First-principles data

compound; system; theory; remark; O 1s core-level shift (CLS) from the mean O binding energy in the pristine film [eV]
non-crystalline InGaZnO4; "O atom (neighbours Ga at 1.89 Å (which has 4 O), Zn at 2.11 Å (5 O), In at 2.15 Å (5 O), In at 2.54 Å (6 O); 2.41 Å from the defect) at interstitial H (charge -1; as H on metal; nearest metals Zn at 1.8 Å, Ga at 1.8 Å, In at 2.1 Å, In at 2.7 Å and Zn at 3.1 Å)"; r²SCAN ΔSCF; "not checked against measurements; a learned potential made the glass; usually not the lowest form at this charge; without the cell's charged background, about 0.2 eV higher per unit of positive charge"; -0.76